{"compound": "CrIr2Mn", "space_group": "P2/m", "method": "LDA", "theoretical bandgap energy [eV]": 0.00}
{"compound": "Ca6F6O2S", "space_group": "P-31m", "method": "rVV10", "remark": "doubtful", "hole effective mass (harmonic mean over directions) [m₀]": 1.808}
{"compound": "La4MgIn3", "space_group": "R-3m", "method": "PBEsol", "C33 [GPa]": 102.9, "C44 [GPa]": 17.29, "polycrystalline Poisson's ratio ν (Hill average)": 0.313, "aggregate compressional wave velocity VP [km/s]": 3.435, "polycrystalline transverse sound velocity [km/s]": 1.791, "Debye temperature derived from elastic moduli [K]": 192.7}
{"compound": "Ag2NiSn4", "space_group": "C2/m", "method": "r²SCAN", "Debye temperature derived from elastic moduli [K]": 234.0}